r2SCAN gives Y substituting for Cm in CmO2 (space group Fm-3m) (1 in 8) a substitution energy of -0.2 eV.

HSE06 predicts that a Ga atom occupying an Au lattice site (site 1 of 2) in orthorhombic YAu3 (space group Pmmn) (on 1 of 24 sublattice sites) (remark: doubtful: it includes the strain energy of another functional's geometry) has a substitution energy of 0.2 eV.